First-principles data

When LuInAl2O6 (space group Cm) is calculated with DFT (r2SCAN) (remark: doubtful: it includes the strain energy of another functional's geometry), the formation energy is -3.13 eV per atom.
We ran SevenNet-l3i5 (machine-learned potential) on ordered Mg$_{0.5}$Zn$_{0.5}$GeO$_{3}$ (space group R3) and found that its bulk modulus is 161 GPa.
When SbVSe4 (space group P-6m2) (-2% biaxial strain in the (0001) plane) is calculated with PBE+D3(BJ), the lattice constant a is 3.395 Å, the lattice constant c is 13.01 Å, the density is 6.250 g/cm³, the mean distance to the nearest neighbour is 2.641 Å, the shortest distance from Se to its first shell of neighbours is 2.510 Å and the longest distance from Se to its first shell of neighbours is 2.772 Å.
We ran DFT (PBE) on the Ba-Mg-Pb compound BaMg$_{2}$Pb$_{2}$ (space group P4/nmm) (-0.75% equibiaxial strain in (001)) and found that its density of states within about 0.2 eV of the Fermi level is 0.217 states/eV per atom.
When the Hf-Ta compound HfTa (space group Cmmm) is calculated with LDA (VWN), the density of states within about 0.2 eV of the Fermi level is 1.698 states/eV per atom and the mean Fermi velocity is 4.056 10⁵ m/s.
We ran DFT (PBEsol) on MgCdHgTe3 (space group P3m1) and found that its elastic Debye temperature is 154.8 K.
When a 2D form of AsBi$_{3}$Se$_{6}$ (uniaxial strain of +4.8% parallel to the shortest primitive vector, no Poisson relaxation) is calculated with PET-MAD-S 1.6 (machine-learned potential), the energy relative to the unstrained cell is 11.53 meV/atom and the uniaxial stress, positive in tension is 2.611 N/m.
We ran MACE-MPA-0 (machine-learned potential) on ordered GeSe$_{0.25}$Te$_{0.75}$ (space group P4/mmm) and found that its formation energy is -0.11 eV per atom.
When WMo2 (space group Fmmm) (-1.5% biaxial strain in the (001) plane) is calculated with EAM (force field) (remark: without LO-TO splitting), the highest zone-center phonon frequency is 256 cm⁻¹.
We ran PBE+U on Rb$_{3}$MgMn$_{2}$F$_{9}$ (rubidium magnesium manganese fluoride) (space group P6$_{3}$/mmc) and found that its lattice constant a is 6.067 Å and its lattice constant c is 14.91 Å.
We ran PBE+D3(BJ) on Bi$_{2}$Sb$_{4}$Te$_{9}$ (space group P$\bar{3}$m1) and found that its volume is 32.0 Å³ per atom.
When Zr3HfO8 (space group P-4m2) (+0.75% biaxial strain in the (001) plane) is calculated with MACE-MPA-0 (machine-learned potential), the volume is 11.8 Å³ per atom.